PBE+D3(BJ) predicts that AgLiTe (F-43m) has a theoretical minimum direct band gap of 0.802 eV. GGA-PBEsol gives SnHfSr<sub>2</sub>O<sub>6</sub> (I4/m) (+3% biaxial strain in the (001) plane, other dimensions held) a theoretical minimum direct band gap of 3.521 eV. HSE06@PBE predicts that TaLuO<sub>4</sub> (P-4m2) has a theoretical minimum direct band gap of 4.848 eV. HSEsol predicts that ordered ZnS<sub>0.5</sub>Te<sub>0.5</sub> (P3m1) has a theoretical minimum direct band gap of 1.176 eV.